Calculated properties

We ran PET-OMAD-S (machine-learned potential) on Ag₃Cs₃P₂ (R-3m) and found that its elastic stiffness constant C44 is 11.22 GPa, its ν_VRH is 0.320, its longitudinal acoustic velocity (polycrystalline average) is 2.509 km/s, its shear sound speed (polycrystalline) is 1.290 km/s and its Debye temperature from elastic wave velocities is 138.2 K.
When ordered Sc₀.₅In₀.₅N (R-3m) is calculated with PET-OMAD-S (machine-learned potential), the elastic stiffness constant C44 is 82.28 GPa, the ν_VRH is 0.258, the longitudinal acoustic velocity (polycrystalline average) is 6.919 km/s, the shear sound speed (polycrystalline) is 3.951 km/s and the Debye temperature from elastic wave velocities is 573.5 K.